Crystal  Case  Functional  Remark  Result
an isolated pair of neutral He and Mn atoms  lowest electronic state found, head-on collision, by centre-of-mass energy  scalar-relativistic LDA  not checked against measurements  distance of closest approach at 1 eV 1.640 angstrom; distance of closest approach at 3 eV 1.319 angstrom; distance of closest approach at 10 eV 1.013 angstrom; distance of closest approach at 30 eV 0.779 angstrom; distance of closest approach at 100 eV 0.536 angstrom; distance of closest approach at 300 eV 0.3643 angstrom
isolated Rh⁰–Xe⁰ atom pair  lowest state found, head-on (180° c.m. scattering), c.m. energies  scalar-relativistic Hartree-Fock  not checked against measurements  distance of closest approach at 1 eV 2.567 angstrom; distance of closest approach at 3 eV 2.193 angstrom; distance of closest approach at 10 eV 1.828 angstrom; distance of closest approach at 30 eV 1.543 angstrom; distance of closest approach at 100 eV 1.244 angstrom; distance of closest approach at 300 eV 0.989 angstrom
isolated Be⁰–F⁰ atom pair  lowest state found, head-on (180° c.m. scattering), c.m. energies  scalar-relativistic ωB97M-V  not checked against measurements  distance of closest approach at 1000 eV 0.1894 angstrom; distance of closest approach at 3000 eV 0.0984 angstrom
an isolated pair of neutral Sr and La atoms  lowest electronic state found, head-on collision, by centre-of-mass energy  scalar-relativistic ωB97M-V  not checked against measurements  distance of closest approach at 1000 eV 0.703 angstrom; distance of closest approach at 3000 eV 0.4997 angstrom
isolated Al⁰–Ca⁰ atom pair  lowest state found, head-on (180° c.m. scattering), c.m. energies  scalar-relativistic CCSD(T)  not checked against measurements  distance of closest approach at 1000 eV 0.4258 angstrom; distance of closest approach at 3000 eV 0.2642 angstrom
isolated K⁰–Fe⁰ atom pair  lowest state found, head-on (180° c.m. scattering), c.m. energies  scalar-relativistic Hartree-Fock  not checked against measurements  distance of closest approach at 3 eV 2.193 angstrom; distance of closest approach at 10 eV 1.617 angstrom; distance of closest approach at 30 eV 1.260 angstrom; distance of closest approach at 100 eV 0.926 angstrom; distance of closest approach at 300 eV 0.697 angstrom; distance of closest approach at 1000 eV 0.4925 angstrom
isolated Sr⁰–Sb⁰ atom pair  lowest state found, head-on (180° c.m. scattering), c.m. energies  scalar-relativistic MP2  not checked against measurements  distance of closest approach at 1 eV 2.410 angstrom; distance of closest approach at 3 eV 2.178 angstrom; distance of closest approach at 10 eV 1.872 angstrom; distance of closest approach at 30 eV 1.563 angstrom; distance of closest approach at 100 eV 1.233 angstrom; distance of closest approach at 300 eV 0.949 angstrom
an isolated pair of neutral Br and Rb atoms  lowest electronic state found, head-on collision, by centre-of-mass energy  scalar-relativistic Hartree-Fock  not checked against measurements  distance of closest approach at 1 eV 2.182 angstrom; distance of closest approach at 3 eV 2.070 angstrom; distance of closest approach at 10 eV 1.837 angstrom; distance of closest approach at 30 eV 1.516 angstrom; distance of closest approach at 100 eV 1.161 angstrom; distance of closest approach at 300 eV 0.872 angstrom
an isolated pair of neutral Mn and Tc atoms  lowest electronic state found, head-on collision, by centre-of-mass energy  scalar-relativistic MP2  not checked against measurements  distance of closest approach at 30 eV 1.187 angstrom; distance of closest approach at 100 eV 0.990 angstrom; distance of closest approach at 300 eV 0.795 angstrom; distance of closest approach at 1000 eV 0.596 angstrom; distance of closest approach at 3000 eV 0.4147 angstrom
isolated Rb⁰–Mo⁰ atom pair  lowest state found, head-on (180° c.m. scattering), c.m. energies  scalar-relativistic MP2  not checked against measurements  distance of closest approach at 10 eV 1.743 angstrom; distance of closest approach at 30 eV 1.461 angstrom; distance of closest approach at 100 eV 1.162 angstrom; distance of closest approach at 300 eV 0.907 angstrom; distance of closest approach at 1000 eV 0.646 angstrom; distance of closest approach at 3000 eV 0.463 angstrom
isolated Y⁰–Zr⁰ atom pair  lowest state found, head-on (180° c.m. scattering), c.m. energies  scalar-relativistic r2SCAN  not checked against measurements  distance of closest approach at 300 eV 0.909 angstrom; distance of closest approach at 1000 eV 0.648 angstrom; distance of closest approach at 3000 eV 0.4641 angstrom
an isolated pair of neutral Cl and Hg atoms  lowest electronic state found, head-on collision, by centre-of-mass energy  scalar-relativistic PBE0  not checked against measurements  distance of closest approach at 1000 eV 0.615 angstrom; distance of closest approach at 3000 eV 0.4307 angstrom
isolated B⁰–F⁰ atom pair  lowest state found, head-on (180° c.m. scattering), c.m. energies  scalar-relativistic CCSD(T)  not checked against measurements  distance of closest approach at 1000 eV 0.2102 angstrom; distance of closest approach at 3000 eV 0.113 angstrom
isolated Mn⁰–Ta⁰ atom pair  lowest state found, head-on (180° c.m. scattering), c.m. energies  scalar-relativistic CCSD(T)  not checked against measurements; lacks spin-orbit coupling, which matters here  distance of closest approach at 3 eV 1.530 angstrom
isolated K⁰–Y⁰ atom pair  lowest state found, head-on (180° c.m. scattering), c.m. energies  scalar-relativistic MP2  not checked against measurements  distance of closest approach at 1000 eV 0.554 angstrom
isolated Rh⁰–Te⁰ atom pair  lowest state found, head-on (180° c.m. scattering), c.m. energies  scalar-relativistic PBE0  not checked against measurements  distance of closest approach at 1000 eV 0.715 angstrom; distance of closest approach at 3000 eV 0.516 angstrom